Calculated properties

When a Si dangling bond (backed by three O) with added S near the interface of SiO2 on Si(001) (3.1 Å into the amorphous SiO2 from interface 1) is calculated with TASK (remark: one site in one model; shallow levels aren't counted; a lower structure may be missing), the charge state of lowest formation energy over the whole Si band gap is -1 e.

We ran r2SCAN on a silicon dangling bond with three silicon back bonds near the interface of lanthanum-doped HfO₂ on SiO₂/Si(001) (interface 4 (lower Si(001) face in contact with SiO₂), 0.7 Å into the Si) (remark: one site in one model; shallow levels aren't counted) and found that its charge state of lowest formation energy over the whole Si band gap is 0.00 e.

When interstitial O near the interface of Si4O5N2 on Si(001) (0.5 Å into the amorphous Si4O5N2 from interface 2, bonded to 2 Si at charge 0) is calculated with r2SCAN (remark: one site in one model; shallow levels aren't counted; the defect moves or rebonds away from this site), the charge state of lowest formation energy over the whole Si band gap is 0.00 e.

When a Si dangling bond (backed by three Si) with added F near the interface of HfO2 on Si(001) (0.7 Å into the Si from interface 2, the lower (001) face of Si against HfO2) is calculated with HISS (remark: one site in one model; shallow levels aren't counted; a lower structure may be missing; the passivant also bonds to other atoms), the charge state of lowest formation energy over the whole Si band gap is 0.00 e.